Within transition-state theory on r2SCAN+rVV10 (no better than guessing on published processes), the initial uptake of bis(ethylcyclopentadienyl)ruthenium after the inhibitor aniline (100 Pa; a layer with a one-molecule gap in each cell wherever it stays) on bare Ru(0001) compared with AlN(0001) (0.75 ML NH$_2$ and 0.25 ML NH$_3$ on the top-layer Al sites) (p$_{precursor}$ = 10 Pa) (remark: this method missed its lab check on sticking probabilities; first steps on ideal surfaces, not a film's selectivity; this approach missed its lab check on selectivity; uptake on AlN may be too low; uptake on Ru(0001) may be too high) is found to have a log10(R_Ru(0001)/R_AlN) for uptake at 150 °C of 36.6, a log10(R_Ru(0001)/R_AlN) for uptake at 250 °C of 30.5 and a log10(R_Ru(0001)/R_AlN) for uptake at 350 °C of 26.3.